Compound & Space group & Case & Method & Remark & Result & expt. \\
\hline
CsCl-type MnPd & - & Cr incorporated on the Mn sublattice, 1/16 substitution & HSE12s & - & density of electronic states g(E) within roughly 0.4 eV on either side of the Fermi level 0.354 states/eV per atom; spin polarization near E$_{F}$ -0.82 %; net spin magnetisation per cell 0.221 Bohr magnetons; max. atomic spin moment m$_{s}$ 4.650 Bohr magnetons & - \\
Zr-Rh-Ag compound Zr$_{2}$Rh$_{2}$Ag & P4/mbm & - & sX-LDA & doubtful & density of electronic states g(E) within roughly 0.2 eV on either side of the Fermi level 0.744 states/eV per atom & - \\
Rh2CuSi & P4/mmm & In substituting for Si, 1 in 8 & HSEsol & - & density of electronic states g(E) within roughly 0.4 eV on either side of the Fermi level 0.307 states/eV per atom & - \\
Pd-Au-Cu compound Pd$_{3}$Au$_{3}$Cu$_{2}$ & Immm & - & PET-MAD-S 1.6 (machine-learned potential) & without LO-TO splitting & maximum zone-center phonon frequency (no LO-TO splitting) 201 cm-1 & - \\
Ta-Ru-Co-Zn compound TaRuCoZn & F$\bar{4}$3m & neutral Ru vacancy, 32 atoms per supercell & DFT-r2SCAN & - & density of electronic states g(E) within roughly 0.4 eV on either side of the Fermi level 0.315 states/eV per atom & - \\
Ru-Pd-Ga compound RuPdGa$_{2}$ & - & (110) surface slab, ~9 Å thick & HISS & doubtful & workfunction 4.89 eV & - \\
Zr-Cu-Zn compound Zr$_{2}$Cu$_{2}$Zn & P4/mbm & Hg incorporated on the Zn sublattice, 1/6 substitution & DFT-HSE06 & - & density of electronic states g(E) within roughly 0.4 eV on either side of the Fermi level 0.636 states/eV per atom & - \\
SrGeN2 & P21/c & neutral N vacancy (3-fold site), 32-atom cell, from the pure elements & DFT-r2SCAN & - & defect formation enthalpy ΔH$_{f}$ 2.36 eV & - \\
Sr2MgGa2As4 & C2/m & - & AM05 & - & density of electronic states g(E) within roughly 0.4 eV on either side of the Fermi level 0.162 states/eV per atom & - \\
ordered Cd$_{0.375}$Zn$_{0.625}$S$_{0.5}$Se$_{0.5}$ & P3m1 & neutral native Zn interstitial, 48 atoms per supercell & DFT-HSE06 & - & theoretical max. energy gap near E$_{F}$ 0.930 eV; theoretical electronic gap between occupied and empty levels 0.918 eV & - \\
B20 PtAl & P213 & Sb substituting for Pt, 1 in 16 & HISS & - & density of electronic states g(E) within roughly 0.4 eV on either side of the Fermi level 0.186 states/eV per atom & - \\
HfTiGe2O8 & Pm & S substituting for O (site 7 of 8), 1 in 32 & DFT (LDA) & doubtful: it includes the strain energy of another functional's geometry & substitution energy E$_{sub}$ 3.44 eV & - \\
MgTl$_{2}$SiTe$_{4}$(100) slab & I$\bar{4}$2m & film thickness 8.3 Å & DFT (LDA) & doubtful: it includes the strain energy of another functional's geometry & surface energy per unit area 0.26 J/m² & - \\
δ-Pd2Al3 & P-3m1 & (11-20) surface, 6.3 Å film & DFT-PBEsol & doubtful: the k-mesh, or the interpolation on it, may be too coarse & density of electronic states g(E) within roughly 0.2 eV on either side of the Fermi level 0.474 states/eV per atom & - \\
ordered Hg$_{0.2}$Zn$_{0.8}$S$_{0.6}$Se$_{0.4}$(100) slab & Imm2 & film thickness 3.9 Å & HISS & - & theoretical lowest direct bandgap 3.346 eV & - \\
ZnSe & Pmmn & (010) surface, 12.3 Å film & DFT-HSE06 & - & IP 6.23 eV & ZnSe (F-43m): ionisation energy = 6.82 eV (vacuum-cleaved surface) \\
Mn5Co3 & Cmmm & - & DFT-r2SCAN & - & density of electronic states g(E) within roughly 0.4 eV on either side of the Fermi level 1.023 states/eV per atom; spin polarization near E$_{F}$ -20.08 %; max. atomic spin moment m$_{s}$ 3.255 Bohr magnetons & - \\
Ni-Au-Sn compound Ni$_{2}$AuSn$_{4}$ & R$\bar{3}$m & Pd incorporated on the Sn sublattice (10-fold site), 1/16 substitution & DFT-PBEsol & - & density of electronic states g(E) within roughly 0.4 eV on either side of the Fermi level 0.392 states/eV per atom & - \\
Ru3Ni & P-6m2 & (11-20) surface, 8.0 Å film & DFT-r2SCAN & - & average nearest-neighbor distance 2.489 angstrom; film thickness (nucleus to nucleus) 6.617 angstrom; minimum atomic pair distance r$_{min}$ 2.355 angstrom & - \\
Ru-Pt-Ag compound Ru$_{2}$PtAg & R3m & (11$\bar{2}$0) face, film thickness 4.1 Å & DFT-PBEsol & - & surface energy per unit area 2.47 J/m² & - \\
ordered Mg$_{0.5}$Cd$_{0.5}$Te & C2/m & neutral Cd on the Te site (next to 4 Cd and 2 Mg), 48-atom simulation cell, with respect to the elemental phases & DFT-r2SCAN & - & defect formation enthalpy ΔH$_{f}$ 1.45 eV & - \\
ordered WS$_{0.5}$Te$_{1.5}$ & Pmn2$_{1}$ & Cl incorporated on the S sublattice, 1/4 substitution & rev-vdW-DF2 & doubtful: it includes the strain energy of another functional's geometry & substitution energy E$_{sub}$ 1.46 eV & - \\
yttrium boride (YB) & Cmcm & (100) face, film thickness 3.5 Å & DFT-HSE06 & - & workfunction 2.71 eV & - \\
ordered Ga$_{0.75}$Al$_{0.25}$P$_{0.5}$As$_{0.5}$ & Fmm2 & - & DFT-HSE06 & - & length of lattice vector a 7.866 angstrom; unit cell dimension b 7.867 angstrom; unit-cell parameter c 11.14 angstrom; density 4.317 g cm⁻³; average nearest-neighbor distance 2.395 angstrom; mean nearest-neighbour (NN) distance of gallium for a coordination number of 4 2.411 angstrom & - \\
Ba$_{2}$PI & R$\bar{3}$m & - & DFT-HSE06 & - & theoretical energy gap 2.01 eV & - \\
TaMo6 & R-3 & Pb substituting for Ta, 1 in 5 & DFT-r2SCAN & - & substitution energy E$_{sub}$ 2.94 eV & - \\
lanthanum indium carbide (La$_{6}$In$_{2}$C) & Fm$\bar{3}$m & neutral In on the La site, 36-atom simulation cell, with respect to the elemental phases & DFT-PBEsol & - & defect formation enthalpy ΔH$_{f}$ 0.23 eV & - \\
ordered In$_{0.25}$Al$_{0.75}$P & R3m & neutral Al vacancy (site 1 of 3), 32-atom simulation cell, with respect to the elemental phases & PET-OMat-S (machine-learned potential) & - & defect formation enthalpy ΔH$_{f}$ 4.62 eV & - \\
ordered Mg$_{0.25}$Cd$_{0.75}$Se$_{0.75}$Te$_{0.25}$(11$\bar{2}$0) slab & P3m1 & film thickness 6.5 Å & DFT-HSE06 & - & electron affinity (EA) 3.54 eV & - \\
ordered In$_{0.2}$Al$_{0.8}$As$_{0.6}$Sb$_{0.4}$ & Imm2 & - & HSE12s & - & theoretical energy gap 1.59 eV & - \\
MgIn2Se4 & I-42m & (101) surface, 20.7 Å film & DFT (LDA) & - & electron affinity (EA) 5.27 eV & - \\
ordered Cd$_{0.125}$Hg$_{0.5}$Zn$_{0.375}$S & P3m1 & - & DFT-HSE06 & - & theoretical max. energy gap near E$_{F}$ 1.066 eV; theoretical electronic gap between occupied and empty levels 1.066 eV & - \\